| Crystal | Space group | System | Functional | Ionization potential [eV] |
|---|---|---|---|---|
| CdCN2 | I-42d, No. 122 | (110)-oriented surface, slab thickness = 6.9 Å | r2SCAN+D3(BJ) | 6.18 |
| Li2TeI6 | - | Sb_{Te} in a sheet, 1 in every 7 substituted | HISS | 6.76 |